PBEsol run on Zr2TiAl (Fm-3m), (110)-oriented surface, 4.8 Å thick film finished: magnetic moment = 0.00 μ_B/atom
PBEsol run on CsAuH3 (I4/mmm) finished: average electron effective mass = 0.34 m_e
BEEF-vdW run on Ir3Sn4, thin film exposing the (10-11) face, slab thickness of about 7 Å finished: work function φ = 4.51 eV
PBEsol run on CrRu5 (Cm), (010)-oriented surface, 4.0 Å thick film finished: mean nearest-neighbour distance = 2.409 angstrom, film thickness t from the outermost nuclear positions = 2.488 angstrom, min. internuclear distance = 2.162 angstrom
HSE06 run on ullmannite-type IrBiTe finished: atomic volume = 23.1 Å3/atom
HSE06 run on Ti3Ru2Cu (P4/mmm) finished: calculated energy band gap = 0.00 eV
r2SCAN run on Sc2MoSi2 (P4/mbm), (100)-oriented surface, 6.7 Å thick film finished: surface energy γ = 2.34 J/m^2
HSE06 run on TiMo8 (I4/mmm), (100)-oriented surface, 9.4 Å thick film (remark: doubtful: it includes the strain energy of another functional's geometry) finished: surface energy γ = 3.78 J/m^2